Q: What does PBEsol give for triclinic In2GaB7N10 (P1, #1) (remark: doubtful: it relaxed to a cell whose proportions differ from the given one's by over 8%)?
A: The InGa4N5–InB4N5 mixing energy (Cm endmembers as reference) is 55.15 meV atom⁻¹ and the hole effective mass (harmonic mean over directions) is 1.184 m_0.